the third intermediate in the aqueous cleavage of the Si-N bond of Si(OSiH3)2(NH2)-NHSiH3 (a cluster model of silicon oxynitride) by HF with H3PO4, 3 further explicit waters, etchant at 1 mol/L, its parts already together, associative path; at this point: adduct; ωB97M-V/SMD//B3LYP-D4; Si-N Wiberg bond order (bond to the leaving group): 0.45; intrinsic atomic orbital charge on the central Si: 1.81 e; intrinsic atomic orbital charge on the leaving N: -0.91 e; Si-F Wiberg bond order (new bond): 0.49